First-principles data

one Co atom filling a monovacancy 1.8 Å beneath the Cu(100) surface by rev-vdW-DF2 (remark: a lower magnetic state may have been missed) => height of the cobalt atom over the uppermost atoms of the pristine surface -1.74 angstrom, shift of Co from its lattice site 0.01 angstrom, shortest d(Co–Cu) 2.49 angstrom, Bader net atomic charge Q(Co) 0.00 e, largest atomic displacement in the host lattice 0.02 angstrom